Calculated properties

Q: What does rev-vdW-DF2 give for the midpoint configuration between AbC AcB and AbC BaC in antiparallel-stacked bilayer PtS2 (site letters run upward, cations lowercase and anions uppercase, doped between two symmetric gate electrodes, Fermi statistics at 300 K, nuclei fixed) (remark: not checked against measurements)?
A: The electronic free energy relative to AbC AcB stacking with 3×10¹³ electrons per cm² is 24.41 meV per unit cell.